Calculated properties

Formula, Space group, experiment, Method, Remark, Calculated band gap [eV]
cubic CuNi5Se8, F-43m, -, hybrid DFT (HSE06), -, 0.00
monoclinic K2O3Se2Ti2, C2/m, -, DFT (r2SCAN), -, 1.63
trigonal AgO6PtPu, P-31c, -, hybrid DFT (HSE06), -, 0.98
RbGa3Br8, C2/m, -, hybrid DFT (HSE06), -, 4.06
monoclinic Ga2Se2Te2Zn, C2, -, r²SCAN+rVV10, -, 1.27
rhombohedral Li2MoNpO6, R3, -, hybrid DFT (HSE06), -, 2.41
tetragonal Au7Ba2Ga, P-4m2, -, hybrid DFT (HSE06), -, 0.00
monoclinic HfNa2Te6U2, C2/m, -, r²SCAN+rVV10, -, 0.00
LiY2TaO6, R3, -, hybrid DFT (HSE06), -, 6.17
rhombohedral Co4Hf3Zr, R-3m, -, DFT (r2SCAN), -, 0.00
orthorhombic CO5Pr2, Cmcm, -, hybrid DFT (HSE06), 4f levels left out, 5.46
monoclinic HInSe2, Pc, -, hybrid DFT (HSE06), -, 1.50
monoclinic Na2O6SnTe, P21/c, -, DFT (r2SCAN), -, 2.07
mawbyite (As2Fe2H2O10Pb), -, -, hybrid DFT (HSE06), -, 3.22
K5U2O4F9, C2/c, -, DFT (r2SCAN), -, 3.09
orthorhombic LaO9Ta3, Pnma, LaO9Ta3 (perovskite): band gap 3.87 eV, GW (G0W0 from r²SCAN), -, 4.60
monoclinic HoN4PmTb2, P2/m, -, hybrid DFT (HSE06), 4f levels left out, 0.74
tetragonal CrGaV, I4mm, -, DFT (r2SCAN), -, 0.24
rhombohedral O3TeY3, R-3, -, DFT (r2SCAN), -, 0.15
tetragonal Ni5SSn, P4/mmm, -, hybrid DFT (HSE06), -, 0.00
Na3Tm2SbTe6, C2/m, -, hybrid DFT (HSE06), 4f levels left out, 2.33
triclinic C21H24O8S2, P1, -, r²SCAN+rVV10, -, 4.00
cubic BaS5Si2, Fd-3m, -, hybrid DFT (HSE06), -, 3.69
Na3Ni2HfO6, C2/m, -, hybrid DFT (HSE06), -, 0.42